Simulation summary

Formula	Space group	System	Theory	Result
K3BaNb2As4	Cm	double counting: fixed, bands: r2scan, kelvin: 600	r2SCAN+DMFT at 600 K with a fixed double counting	DMFT magnetic-ion character of the band-edge states (lesser of the two edge values, 0 if there is no gap or a broad band defines it) 0.00 %
Sr3V4O12	Im-3m	double counting: following, bands: pbesol, kelvin: 600	PBEsol+DMFT at 600 K	DMFT magnetic-ion character of the band-edge states (lesser of the two edge values, 0 if there is no gap or a broad band defines it) 0.00 %
Co3Fe4Ni	Im-3m, No. 229	double counting: fixed, bands: pbesol, kelvin: 600	PBEsol+DMFT at 600 K with a fixed double counting	DMFT magnetic-ion character of the band-edge states (lesser of the two edge values, 0 if there is no gap or a broad band defines it) 0.00 %; average long-lived magnetic moment of the Fe atoms from DMFT 2.42 μB
MnTa	R-3m, No. 166	-	r2SCAN+DMFT at 600 K with a fixed double counting	DMFT magnetic-ion character of the band-edge states (lesser of the two edge values, 0 if there is no gap or a broad band defines it) 0.00 %